DFT results

- monoclinic Li₄RuTcO₆ in C2: r2SCAN meta-GGA average Bader volume of Li 2.8 Å³, average Bader volume of Ru 10.7 Å³, average Bader volume of Tc 9.9 Å³, average Bader volume of O 12.3 Å³
- cubic Li₂RhIn in F4̄3m: r2SCAN meta-GGA C_abs/V of a small sphere in water (400–700 nm) 28 μm²/μm³, C_abs/V of a small sphere in water (700–1350 nm) 4.7 μm²/μm³
- orthorhombic TiNb₂B₄ in Immm: r2SCAN meta-GGA titanium 3d density of states at the Fermi energy per eV per titanium atom 0.32, niobium 4d density of states at the Fermi energy per eV per niobium atom 0.36, boron 2p density of states at the Fermi energy per eV per boron atom 0.047
- triclinic MgFe₄(PO₄)₄ in P1̄: r2SCAN+U shifted to the HSE06 gap RI (long-wavelength limit) 1.83, high-frequency relative permittivity 3.36, n(589 nm) 1.92, long-wavelength Δn 0.061, birefringence at a wavelength of 589 nm 0.124, direct absorption edge (α = 1 μm⁻¹) 2.61 eV